Relaxed structures from a DFT study of the etch step (*O)2SiCl2 + Cl2(g) → (*O)SiCl3 + *OCl (Cl2 breaking the Si-O back bond; once the site has reacted with 1 HCl) on α-cristobalite SiO2(101) with 4.9 Cl per nm²

They can include metastable forms, forms that only their symmetry keeps from distorting, and reference structures, such as a clean host or a free molecule. Many lattices were held, and may come from another functional. Learned potentials proposed many of the starting structures, and made any amorphous part.

A slab (11 Cl, 9 H, 56 O and 32 Si atoms), relaxed in r2SCAN+rVV10 with the first 40 atoms held:
108
Lattice="12.8567 0 0 -2.0524 12.6918 0 0 0 25" pbc="T T F"
H 7.08 2.814 6
H 3.353 5.987 6
H -0.375 9.16 6
H 8.755 12.333 6
H 1.73 0.184 6.474
H 10.859 3.357 6.474
H 7.132 6.53 6.474
H 3.405 9.703 6.474
O 5.86 1.102 7.332
O 2.133 4.275 7.332
O 11.262 7.448 7.332
O 7.535 10.621 7.332
Si 6.589 2.542 7.355
Si 2.862 5.715 7.355
Si -0.866 8.888 7.355
Si 8.264 12.061 7.355
Si 2.254 0.295 7.843
O 9.267 0.518 7.774
Si 11.383 3.467 7.843
O 5.539 3.691 7.774
Si 7.656 6.64 7.843
O 1.812 6.864 7.774
Si 3.929 9.813 7.843
O 10.941 10.037 7.774
O 0 2.816 7.898
O 9.129 5.989 7.898
O 5.402 9.162 7.898
O 1.675 12.335 7.898
Si 5.232 0.017 8.345
O 2.383 1.84 8.29
Si 1.505 3.19 8.345
O 11.512 5.013 8.29
Si 10.634 6.363 8.345
O 7.785 8.186 8.29
Si 6.907 9.536 8.345
O 4.058 11.358 8.29
O 7.806 2.577 8.414
O 4.078 5.75 8.414
O 0.351 8.923 8.414
O 9.481 12.096 8.414
Si 5.376 4.891 8.847
Si 1.65 8.065 8.843
Si 10.78 11.239 8.84
Si 9.1 1.715 8.85
O 10.407 2.67 8.871
O 6.683 5.843 8.868
O 2.952 9.022 8.867
O -0.776 12.198 8.868
O 5.228 0.669 9.821
O 1.545 3.835 9.826
O 10.696 7.014 9.824
O 6.945 10.185 9.824
O 8.897 1.12 10.348
O 5.181 4.285 10.333
O 1.46 7.454 10.324
O 10.591 10.629 10.32
O 9.524 5.255 11.314
Si 10.216 6.718 11.333
O 5.871 8.351 11.342
Si 6.446 9.868 11.333
Si 4.847 0.397 11.367
O 0.443 2.1 11.423
Si 1.106 3.567 11.351
O 2.081 11.638 11.459
O 11.121 0.661 11.673
O -0.086 10.14 11.75
Si 9.634 1.277 11.771
O 7.363 3.786 11.752
Si 5.872 4.411 11.79
O 0.026 4.673 11.808
O 3.637 6.964 11.75
Si 2.154 7.603 11.777
O 9.148 7.835 11.79
Si -1.573 10.767 11.773
O 5.242 10.791 11.828
H 5.123 11.759 11.788
O 3.744 1.479 11.869
O 6.239 0.515 12.186
O 9.724 2.816 12.247
O 2.286 9.148 12.211
O -1.437 12.317 12.209
Si 12.584 0.958 12.293
O 2.39 3.678 12.322
Si 8.838 4.165 12.278
O 5.995 5.945 12.26
Si 5.123 7.297 12.295
O 7.743 9.975 12.309
Si 1.39 10.477 12.324
O 11.468 6.784 12.351
Si 3.606 2.755 12.846
Si -0.114 5.918 12.833
O 1.223 6.814 12.833
Si 8.998 9.093 12.797
O 10.346 9.981 12.819
O 8.835 0.415 12.898
O 4.978 3.598 12.858
Cl 6.089 0.279 14.173
Cl 12.393 1.529 14.227
Cl 8.757 4.918 14.152
Cl 5.012 7.98 14.198
Cl 1.235 11.029 14.269
Si 8.275 0.248 14.374
Cl 3.22 2.165 14.737
Cl -0.403 5.26 14.716
Cl 8.723 8.435 14.689
Cl 6.687 11.177 15.161
Cl 8.743 1.792 15.547
Cl 5.928 0.031 16.367

A slab (11 Cl, 9 H, 56 O and 32 Si atoms), relaxed in r2SCAN+rVV10 with the first 40 atoms held:
108
Lattice="12.8567 0 0 -2.0524 12.6918 0 0 0 25" pbc="T T F"
H 7.08 2.814 6
H 3.353 5.987 6
H -0.375 9.16 6
H 8.755 12.333 6
H 1.73 0.184 6.474
H 10.859 3.357 6.474
H 7.132 6.53 6.474
H 3.405 9.703 6.474
O 5.86 1.102 7.332
O 2.133 4.275 7.332
O 11.262 7.448 7.332
O 7.535 10.621 7.332
Si 6.589 2.542 7.355
Si 2.862 5.715 7.355
Si -0.866 8.888 7.355
Si 8.264 12.061 7.355
Si 2.254 0.295 7.843
O 9.267 0.518 7.774
Si 11.383 3.467 7.843
O 5.539 3.691 7.774
Si 7.656 6.64 7.843
O 1.812 6.864 7.774
Si 3.929 9.813 7.843
O 10.941 10.037 7.774
O 0 2.816 7.898
O 9.129 5.989 7.898
O 5.402 9.162 7.898
O 1.675 12.335 7.898
Si 5.232 0.017 8.345
O 2.383 1.84 8.29
Si 1.505 3.19 8.345
O 11.512 5.013 8.29
Si 10.634 6.363 8.345
O 7.785 8.186 8.29
Si 6.907 9.536 8.345
O 4.058 11.358 8.29
O 7.806 2.577 8.414
O 4.078 5.75 8.414
O 0.351 8.923 8.414
O 9.481 12.096 8.414
Si 9.101 1.717 8.85
Si 5.377 4.894 8.843
Si 1.649 8.067 8.842
Si 10.779 11.239 8.841
O 10.408 2.668 8.871
O 6.681 5.847 8.866
O 2.954 9.021 8.865
O -0.772 12.193 8.865
O 1.514 3.833 9.828
O 10.66 7.02 9.825
O 7.019 10.126 9.832
O 5.283 0.61 9.855
O 8.865 1.108 10.339
O 5.175 4.298 10.325
O 1.442 7.478 10.325
O 10.577 10.65 10.325
H 5.506 11.961 10.849
Si 0.951 3.64 11.328
O 9.294 5.424 11.344
Si 10.092 6.83 11.323
Si 6.381 10.002 11.311
Si 4.74 0.512 11.377
O 0.173 2.227 11.388
O 5.313 11.213 11.43
O 5.594 8.605 11.485
O 3.672 1.702 11.641
O 1.965 11.781 11.575
O -0.062 4.841 11.699
O 9.084 8.036 11.702
Si 9.502 1.366 11.818
Si 5.779 4.525 11.808
Si 2.061 7.692 11.803
O -0.167 10.238 11.841
Si -1.647 10.88 11.795
O 10.957 0.672 11.868
O 7.244 3.846 11.898
O 3.525 7.014 11.867
O 9.677 2.949 12.099
O 5.949 6.096 12.146
O -1.516 12.45 12.147
O 2.226 9.256 12.166
Si 12.456 1.054 12.334
Si 8.752 4.254 12.309
O 5.96 0.748 12.401
O 2.174 3.705 12.378
O 11.308 6.857 12.386
Si 5.014 7.393 12.367
O 7.592 10.085 12.384
Si 1.316 10.565 12.401
Si 3.482 2.849 12.774
O 4.766 3.823 12.844
Si -0.234 6.016 12.803
O 1.058 6.978 12.841
Si 8.901 9.228 12.786
O 10.219 10.156 12.84
O 8.541 0.691 12.912
Si 7.067 0.559 13.556
Cl 8.832 4.886 14.224
Cl 12.456 1.637 14.263
Cl 4.985 7.881 14.326
Cl 1.202 11.002 14.369
Cl 4.825 11.494 14.523
Cl 3.218 2.024 14.592
Cl 8.665 8.459 14.643
Cl -0.454 5.258 14.655
Cl 6.821 2.046 14.907
Cl 8.301 11.363 15.731
Cl 9.754 0.469 16.357

A slab (11 Cl, 9 H, 56 O and 32 Si atoms), relaxed in r2SCAN+rVV10 with the first 40 atoms held:
108
Lattice="12.8567 0 0 -2.0524 12.6918 0 0 0 25" pbc="T T F"
H 7.08 2.814 6
H 3.353 5.987 6
H -0.375 9.16 6
H 8.755 12.333 6
H 1.73 0.184 6.474
H 10.859 3.357 6.474
H 7.132 6.53 6.474
H 3.405 9.703 6.474
O 5.86 1.102 7.332
O 2.133 4.275 7.332
O 11.262 7.448 7.332
O 7.535 10.621 7.332
Si 6.589 2.542 7.355
Si 2.862 5.715 7.355
Si -0.866 8.888 7.355
Si 8.264 12.061 7.355
Si 2.254 0.295 7.843
O 9.267 0.518 7.774
Si 11.383 3.467 7.843
O 5.539 3.691 7.774
Si 7.656 6.64 7.843
O 1.812 6.864 7.774
Si 3.929 9.813 7.843
O 10.941 10.037 7.774
O 0 2.816 7.898
O 9.129 5.989 7.898
O 5.402 9.162 7.898
O 1.675 12.335 7.898
Si 5.232 0.017 8.345
O 2.383 1.84 8.29
Si 1.505 3.19 8.345
O 11.512 5.013 8.29
Si 10.634 6.363 8.345
O 7.785 8.186 8.29
Si 6.907 9.536 8.345
O 4.058 11.358 8.29
O 7.806 2.577 8.414
O 4.078 5.75 8.414
O 0.351 8.923 8.414
O 9.481 12.096 8.414
Si 9.101 1.718 8.848
Si 5.377 4.894 8.843
Si 1.649 8.067 8.842
Si 10.779 11.238 8.842
O 10.408 2.667 8.871
O 6.681 5.847 8.866
O 2.954 9.021 8.865
O -0.773 12.193 8.865
O 1.518 3.834 9.827
O 10.659 7.026 9.823
O 7.015 10.125 9.831
O 5.29 0.607 9.858
O 8.863 1.111 10.336
O 5.173 4.298 10.325
O 1.439 7.477 10.325
O 10.581 10.644 10.325
H 5.505 11.953 10.827
Si 0.962 3.641 11.328
O 9.3 5.426 11.336
Si 10.095 6.835 11.324
Si 6.387 10.005 11.315
Si 4.745 0.5 11.379
O 0.191 2.225 11.391
O 5.321 11.221 11.431
O 5.601 8.61 11.503
O 1.964 11.771 11.56
O 3.683 1.694 11.652
O -0.055 4.837 11.7
O 9.089 8.038 11.715
O 10.966 0.676 11.844
Si 9.512 1.371 11.809
Si 5.786 4.524 11.805
Si 2.064 7.685 11.801
O -0.166 10.229 11.85
Si -1.646 10.873 11.796
O 7.251 3.843 11.884
O 3.531 7.011 11.853
O 9.684 2.953 12.096
O 5.953 6.094 12.144
O -1.509 12.445 12.138
O 2.229 9.249 12.167
Si 12.464 1.05 12.325
Si 8.756 4.258 12.301
O 5.959 0.718 12.417
O 2.19 3.707 12.373
O 11.316 6.855 12.383
Si 5.015 7.388 12.369
O 7.603 10.101 12.376
Si 1.32 10.558 12.397
Si 3.493 2.848 12.777
O 4.782 3.815 12.847
Si -0.23 6.01 12.805
O 1.067 6.968 12.843
Si 8.9 9.23 12.801
O 10.221 10.158 12.846
O 8.557 0.692 12.908
Si 7.088 0.523 13.546
Cl 8.817 4.897 14.212
Cl 12.442 1.612 14.26
Cl 4.96 7.855 14.333
Cl 1.229 11.013 14.363
Cl 4.895 11.459 14.524
Cl 3.22 2.034 14.599
Cl -0.457 5.245 14.653
Cl 8.625 8.489 14.653
Cl 6.841 1.999 14.924
Cl 9.536 2.07 16.484
Cl 11.241 2.303 17.497

A slab (11 Cl, 9 H, 56 O and 32 Si atoms), relaxed in r2SCAN+rVV10 with the first 40 atoms held:
108
Lattice="12.8567 0 0 -2.0524 12.6918 0 0 0 25" pbc="T T F"
H 7.08 2.814 6
H 3.353 5.987 6
H -0.375 9.16 6
H 8.755 12.333 6
H 1.73 0.184 6.474
H 10.859 3.357 6.474
H 7.132 6.53 6.474
H 3.405 9.703 6.474
O 5.86 1.102 7.332
O 2.133 4.275 7.332
O 11.262 7.448 7.332
O 7.535 10.621 7.332
Si 6.589 2.542 7.355
Si 2.862 5.715 7.355
Si -0.866 8.888 7.355
Si 8.264 12.061 7.355
Si 2.254 0.295 7.843
O 9.267 0.518 7.774
Si 11.383 3.467 7.843
O 5.539 3.691 7.774
Si 7.656 6.64 7.843
O 1.812 6.864 7.774
Si 3.929 9.813 7.843
O 10.941 10.037 7.774
O 0 2.816 7.898
O 9.129 5.989 7.898
O 5.402 9.162 7.898
O 1.675 12.335 7.898
Si 5.232 0.017 8.345
O 2.383 1.84 8.29
Si 1.505 3.19 8.345
O 11.512 5.013 8.29
Si 10.634 6.363 8.345
O 7.785 8.186 8.29
Si 6.907 9.536 8.345
O 4.058 11.358 8.29
O 7.806 2.577 8.414
O 4.078 5.75 8.414
O 0.351 8.923 8.414
O 9.481 12.096 8.414
Si 9.101 1.718 8.847
Si 5.377 4.894 8.843
Si 1.649 8.067 8.842
Si 10.779 11.238 8.843
O 10.408 2.667 8.871
O 6.681 5.847 8.865
O 2.954 9.021 8.865
O -0.772 12.194 8.865
O 1.512 3.833 9.827
O 10.656 7.021 9.824
O 7.019 10.121 9.832
O 5.293 0.611 9.857
O 8.86 1.107 10.333
O 5.175 4.3 10.326
O 1.44 7.48 10.325
O 10.583 10.653 10.33
H 5.516 11.964 10.796
Si 0.959 3.654 11.331
Si 10.093 6.848 11.328
Si 6.385 10.018 11.313
Si 4.745 0.511 11.378
O 0.181 2.243 11.414
O 9.294 5.443 11.365
O 5.323 11.239 11.404
O 5.597 8.627 11.519
O 3.689 1.711 11.642
O 1.954 11.785 11.555
O -0.053 4.858 11.695
O 9.091 8.059 11.705
O 10.961 0.679 11.844
Si 9.506 1.373 11.805
Si 5.786 4.533 11.807
Si 2.066 7.698 11.8
Si -1.647 10.886 11.803
O 7.249 3.851 11.892
O 3.532 7.022 11.853
O -0.169 10.241 11.861
O 9.684 2.957 12.08
O 5.954 6.105 12.139
O -1.513 12.459 12.147
O 2.23 9.263 12.158
Si 12.453 1.059 12.336
Si 8.755 4.258 12.311
O 5.953 0.721 12.423
O 2.193 3.725 12.368
O 11.317 6.876 12.383
Si 5.014 7.396 12.375
O 7.601 10.119 12.375
Si 1.32 10.571 12.399
Si 3.492 2.86 12.773
Si -0.228 6.03 12.801
O 1.068 6.987 12.844
Si 8.896 9.245 12.797
O 8.551 0.704 12.907
O 4.782 3.828 12.85
O 10.216 10.174 12.852
Si 7.085 0.498 13.545
Cl 8.822 4.849 14.239
Cl 12.406 1.614 14.276
Cl 4.954 7.842 14.343
Cl 1.246 11.023 14.366
Cl 4.917 11.398 14.457
Cl 3.209 2.037 14.586
Cl -0.456 5.262 14.648
Cl 8.618 8.485 14.642
Cl 6.842 1.921 14.976
Cl 5.029 0.266 17.121
Cl 1.707 11.783 18.11

A slab (11 Cl, 9 H, 56 O and 32 Si atoms), relaxed in r2SCAN+rVV10 with the first 40 atoms held:
108
Lattice="12.8567 0 0 -2.0524 12.6918 0 0 0 25" pbc="T T F"
H 7.08 2.814 6
H 3.353 5.987 6
H -0.375 9.16 6
H 8.755 12.333 6
H 1.73 0.184 6.474
H 10.859 3.357 6.474
H 7.132 6.53 6.474
H 3.405 9.703 6.474
O 5.86 1.102 7.332
O 2.133 4.275 7.332
O 11.262 7.448 7.332
O 7.535 10.621 7.332
Si 6.589 2.542 7.355
Si 2.862 5.715 7.355
Si -0.866 8.888 7.355
Si 8.264 12.061 7.355
Si 2.254 0.295 7.843
O 9.267 0.518 7.774
Si 11.383 3.467 7.843
O 5.539 3.691 7.774
Si 7.656 6.64 7.843
O 1.812 6.864 7.774
Si 3.929 9.813 7.843
O 10.941 10.037 7.774
O 0 2.816 7.898
O 9.129 5.989 7.898
O 5.402 9.162 7.898
O 1.675 12.335 7.898
Si 5.232 0.017 8.345
O 2.383 1.84 8.29
Si 1.505 3.19 8.345
O 11.512 5.013 8.29
Si 10.634 6.363 8.345
O 7.785 8.186 8.29
Si 6.907 9.536 8.345
O 4.058 11.358 8.29
O 7.806 2.577 8.414
O 4.078 5.75 8.414
O 0.351 8.923 8.414
O 9.481 12.096 8.414
Si 9.101 1.718 8.848
Si 5.377 4.895 8.842
Si 1.649 8.067 8.842
Si 10.779 11.238 8.842
O 10.409 2.667 8.871
O 6.681 5.847 8.866
O 2.955 9.02 8.865
O -0.772 12.193 8.865
O 1.518 3.831 9.828
O 10.658 7.026 9.822
O 7.015 10.122 9.833
O 5.292 0.608 9.858
O 8.864 1.113 10.337
O 5.168 4.298 10.324
O 1.439 7.477 10.326
O 10.58 10.645 10.325
H 5.509 11.957 10.814
Si 0.96 3.647 11.33
O 9.292 5.435 11.34
Si 10.09 6.842 11.323
Si 6.381 10.009 11.314
Si 4.741 0.502 11.377
O 0.182 2.236 11.406
O 5.319 11.228 11.419
O 5.592 8.616 11.507
O 3.683 1.699 11.646
O 1.952 11.776 11.552
O -0.051 4.851 11.693
O 9.088 8.049 11.709
Si 9.508 1.377 11.812
Si 5.782 4.526 11.802
Si 2.061 7.69 11.803
Si -1.65 10.879 11.798
O 10.961 0.682 11.855
O 7.246 3.845 11.878
O 3.526 7.014 11.862
O -0.174 10.229 11.857
O 9.679 2.96 12.096
O 5.95 6.097 12.139
O -1.51 12.452 12.134
O 2.226 9.255 12.164
Si 12.46 1.054 12.335
Si 8.748 4.264 12.302
O 5.949 0.713 12.423
O 2.19 3.712 12.373
O 11.311 6.862 12.381
Si 5.012 7.39 12.372
O 7.595 10.105 12.379
Si 1.315 10.563 12.395
Si 3.492 2.85 12.774
O 4.781 3.818 12.847
Si -0.235 6.019 12.802
O 1.06 6.98 12.846
Si 8.894 9.238 12.8
O 10.211 10.171 12.848
O 8.548 0.701 12.907
Si 7.083 0.512 13.547
Cl 8.791 4.9 14.214
Cl 12.444 1.604 14.274
Cl 4.971 7.848 14.338
Cl 1.235 11.025 14.36
Cl 4.907 11.434 14.502
Cl 3.224 2.032 14.595
Cl -0.473 5.241 14.643
Cl 8.626 8.493 14.652
Cl 6.832 1.963 14.949
Cl 9.573 2.172 16.494
Cl 11.268 2.654 17.431
